First-principles data

compound & space group & theory & net magnetization [μ_B/atom] \\
\hline
Au1 P2 & P21/c & r²SCAN & 0.00 \\